Calculated properties

Crystal	Space group	Case	Theory	Remark	Result	experimental value
SiO2	-	(100) film, about 8 Å thick	DFT (LDA)	-	ionization energy 8.68 eV	-
Ti3Zr2N5	C2/m	(001) facet, 14.6 Å thick	DFT-PBEsol	-	work function 2.27 eV	-
CuSr2O4	-	(001) thin film, ~12 Å thick, indexed on the ordered crystal's axes	DFT (LDA)	doubtful	density of states within about 0.2 eV of the Fermi level 0.627 states/eV per atom	-
B11 CuTi	-	(100) facet, 6.3 Å thick	DFT (LDA)	-	density of states within about 0.2 eV of the Fermi level 1.011 states/eV per atom	-
Sn2Pb3SSe4	R3m	(11-20) facet, 8.5 Å thick	DFT (r2SCAN)	-	mean distance to the nearest neighbour 2.768 Å; distance between the film's outermost nuclei 6.754 Å; shortest distance between two atoms 2.616 Å	-
Zr3Hf2SiCN3	Imm2	-	DFT-PBEsol	-	mean distance from Si to its 6 nearest neighbours 2.491 Å	-
Al2Sc3N5	C2/m	neutral nitrogen vacancy (V_N) (next to 3 Al and 3 Sc), vs. pure elements, 30 atoms/cell	DFT-PBEsol	-	formation energy 3.58 eV	-
alpha-MnTe	P63/mmc	(10-10) surface, 11.0 Å film	PET-OMat-S (machine-learned potential)	not the ground state	surface energy 0.38 J/m²	-
hcp Pd	-	(0001) facet, 4.6 Å thick	PET-OMat-S (machine-learned potential)	-	surface energy 1.24 J/m²	Pd (fcc, Fm-3m): mean surface energy = 2.1 J/m²
InAlSe3	R3c	-	PW91	doubtful: the gap is so narrow that the bands may be inverted	electron effective mass 0.05 electron masses	-
PbO	Pmn21	nanosheet, layer count 2	HSE06@PBE	-	ionization energy 5.45 eV	-
zinc-blende GaP	-	(110) facet, 9.7 Å thick	PBE+D3	-	calculated band gap 1.06 eV	bulk GaP (F-43m): band gap = 2.35 eV
Ag	R-3m	(10-11) facet, 4.9 Å thick	DFT (r2SCAN)	-	mean distance to the nearest neighbour 2.824 Å; distance between the film's outermost nuclei 3.145 Å; shortest distance between two atoms 2.822 Å	-
AlAs	-	(001) thin film, roughly 8 Å in thickness, outermost Al sites occupied by Ga	optB88-vdW	-	calculated band gap 0.00 eV	-
CsSbO2	C2/c	(001) facet, 7.1 Å thick	DFT (LDA)	doubtful: it includes the strain energy of another functional's geometry	surface energy 0.39 J/m²	-
GeSi3	P3m1	indium replacing silicon (In_Si) (site 8 of 12), 1 in every 48 substituted	DFT (LDA)	doubtful: it includes the strain energy of another functional's geometry	substitution energy 1.10 eV	-